Simulation summary

At the optB88-vdW level, substitutional I on the Se site in HfTiSe2Te2 in P2/m, #10 (1 in 8) shows an energy of substitution of 0.16 eV.

At the DFT-PBE level, substitutional Au on the Ni site (site 5 of 5) in Pt3Ni5Si8 in Pm, #6 (1 in 10) shows an energy of substitution of 1.64 eV.

According to DFT-PBEsol, Zn substituting for Co in fluorite-type CoSi2 in Fm-3m (1 in 8) (remark: doubtful: it includes the strain energy of another functional's geometry) has an energy of substitution of 2.33 eV.

At the SCAN level, Sb substituting for S in Ag2S in Cmcm (1 in 8) (remark: doubtful: it includes the strain energy of another functional's geometry) shows an energy of substitution of 1.39 eV.

According to PET-OMAD-S (machine-learned potential), substitutional Bi on the Se site (site 1 of 5) in TeSe5 in P1, #1 (1 in 25) has an energy of substitution of -0.14 eV.

At the r2SCAN+rVV10 level, substitutional Cl on the Se site in 1T-PtSe2 (1 in 18) (remark: doubtful: it includes the strain energy of another functional's geometry) shows an energy of substitution of 0.31 eV.

At the MACE-MPA-0 (machine-learned potential) level, substitutional O on the N site (site 3 of 6) in In2Ga3AlN6 in P3m1, #156 (1 in 24) shows an energy of substitution of -2.06 eV.

At the PET-OMAD-S (machine-learned potential) level, P substituting for C in CSi5 in C2/m (1 in 6) shows an energy of substitution of -0.89 eV.

At the MACE-MPA-0+D3(BJ) (machine-learned potential) level, substitutional C on the N site (site 4 of 4) in alpha-Si3N4 (1 in 16) shows an energy of substitution of 3.24 eV.

According to DFT-PBEsol, Li substituting for Zn (site 2 of 2) in Zn3P2S8 in P-4n2 (1 in 6) has an energy of substitution of 0.14 eV.

According to WC, substitutional Ga on the Hg site (site 1 of 4) in CdHg3Te4 in Pmm2, #25 (1 in 12) (remark: doubtful: it includes the strain energy of another functional's geometry) has an energy of substitution of 0.02 eV.

At the DFT-PBE level, substitutional C on the O site (site 1 of 3) in BaAl5O9 in P63/mmc, #194 (1 in 18) shows an energy of substitution of 7.78 eV.

According to PET-OMat-S+D3(BJ) (machine-learned potential), substitutional Na on the Li site in tetragonal γ-LiAlO2 (1 in 8) has an energy of substitution of 1.03 eV.

According to DFT-PBE, substitutional Co on the Ni site in FeNi4 in C2/m, #12 (1 in 24) has an energy of substitution of 0.05 eV.

At the PET-OMat-S (machine-learned potential) level, substitutional In on the Zn site in CdZnSeTe in R3m, #160 (1 in 7) shows an energy of substitution of 0.65 eV.

According to PBE+D3(BJ), substitutional Sn on the Ge site in GeSiO4 in P-421m, #113 (1 in 4) (remark: doubtful: it includes the strain energy of another functional's geometry) has an energy of substitution of 0.67 eV.